Calculated properties

- W2SiP (P-6m2, no. 187): r2SCAN meta-GGA D_calc 12.07 g/cm3, decomposition energy (negative if stable) 75 meV per atom, atomisation energy per atom 6.25 eV/atom, density of states at the Fermi level 0.43 per eV per atom
- Be3Si2B2O10 (Pbcn, no. 60): r2SCAN meta-GGA D_calc 2.85 g/cm3, decomposition energy (negative if stable) 75 meV per atom, atomisation energy per atom 6.42 eV/atom
- HgAlS2 (Pbam, no. 55): r²SCAN+rVV10 D_calc 5.23 g/cm3, decomposition energy (negative if stable) 26 meV per atom, atomisation energy per atom 3.50 eV/atom
- ZnGaON (Pmc21): r2SCAN meta-GGA D_calc 5.86 g/cm3, decomposition energy (negative if stable) 67 meV per atom, atomisation energy per atom 4.06 eV/atom
- Y2ON (I4_1/amd, no. 141): r2SCAN meta-GGA D_calc 6.08 g/cm3, decomposition energy (negative if stable) 34 meV per atom, atomisation energy per atom 6.55 eV/atom, density of states at the Fermi level 0.23 per eV per atom
- Tl2HgSnS4 (I-42m, no. 121): r²SCAN+rVV10 D_calc 6.98 g/cm3, decomposition energy (negative if stable) 15 meV per atom, atomisation energy per atom 3.09 eV/atom [observed: density 6.876 g/cm³ (tetragonal, calculated from X-ray cell)]
- MgCu2Al (P3m1, no. 156): r2SCAN meta-GGA D_calc 5.20 g/cm3, atomisation energy per atom 3.49 eV/atom, density of states at the Fermi level 0.232 per eV per atom
- Cs4PbO3 (P21): r²SCAN+rVV10 D_calc 5.73 g/cm3, decomposition energy (negative if stable) 26 meV per atom, atomisation energy per atom 3.20 eV/atom
- marcasite-type FeP2: r2SCAN meta-GGA D_calc 5.18 g/cm3, decomposition energy (negative if stable) -37 meV per atom, atomisation energy per atom 4.25 eV/atom [observed: density 5.07 g/cm³ (X-ray)]
- LiAlF4 (Cccm): r2SCAN meta-GGA D_calc 2.56 g/cm3, decomposition energy (negative if stable) 13 meV per atom, atomisation energy per atom 5.08 eV/atom
- KLiSiF6 (P-31c, no. 163): r²SCAN+rVV10 D_calc 2.62 g/cm3, decomposition energy (negative if stable) 20 meV per atom, atomisation energy per atom 4.83 eV/atom
- PuB6 (Pm-3m, no. 221): r2SCAN meta-GGA D_calc 7.37 g/cm3, decomposition energy (negative if stable) -57 meV per atom, atomisation energy per atom 6.28 eV/atom, density of states at the Fermi level 0.36 per eV per atom [observed: density 7.249 g/cm³ (cubic)]